Computed values

ωB97X-D3(BJ) run on product complex of the gas-phase ligand exchange Ni(CH2CHCH2)Cp + SiH2Cl2 → NiHCp + SiHCl2CH2CHCH2, multiplicity: singlet finished: d(Ni–C) for the bond broken by the reaction = 1.98 Å, Mayer bond index of the Ni-C bond that the reaction cleaves = 1.26, d(Si–H) for the bond broken by the reaction = 3.21 Å, Mayer bond index of the Si-H bond that the reaction cleaves = 0.00, separation of the nickel and hydrogen atoms between which the reaction forms a bond = 1.44 Å, Mayer bond order of the new Ni–H bond made by the reaction = 0.90